r²SCAN+rVV10 predicts that LiGeSbSe<sub>3</sub> [#14] has a m<sub>h</sub>* along the lightest direction of 0.27 m₀, a hole effective mass in the heaviest direction of 1.14 m₀, an absolute VBM offset between spin channels of 0.00 eV and an energy separation between the highest and second-highest valence bands at the VBM k-point of 0.21 eV.
r²SCAN+rVV10 gives bismuth tetrathiophosphate [#73] a m<sub>h</sub>* along the lightest direction of 1.33 m₀, a hole effective mass in the heaviest direction of 5.78 m₀, an absolute VBM offset between spin channels of 0.00 eV and an energy separation between the highest and second-highest valence bands at the VBM k-point of 0.06 eV.
r²SCAN+rVV10 predicts that TlGaF<sub>6</sub> [#148] has a m<sub>h</sub>* along the lightest direction of 3.82 m₀, a hole effective mass in the heaviest direction of 4.70 m₀, an absolute VBM offset between spin channels of 0.00 eV and an energy separation between the highest and second-highest valence bands at the VBM k-point of 0.10 eV.
r²SCAN+rVV10 gives boron nitride [#194] a m<sub>h</sub>* along the lightest direction of 0.74 m₀, a hole effective mass in the heaviest direction of 1.48 m₀, an absolute VBM offset between spin channels of 0.00 eV and an energy separation between the highest and second-highest valence bands at the VBM k-point of 0.79 eV.
r²SCAN+U+rVV10 predicts that BiGaO<sub>3</sub> [#62] has a m<sub>h</sub>* along the lightest direction of 1.04 m₀, a hole effective mass in the heaviest direction of 3.17 m₀, an absolute VBM offset between spin channels of 0.00 eV and an energy separation between the highest and second-highest valence bands at the VBM k-point of 0.11 eV.
r²SCAN+U+rVV10 predicts that monoclinic gadolinium molybdate has a m<sub>h</sub>* along the lightest direction of 6.62 m₀, a hole effective mass in the heaviest direction of 12.71 m₀, an absolute VBM offset between spin channels of 0.01 eV and an energy separation between the highest and second-highest valence bands at the VBM k-point of 0.09 eV.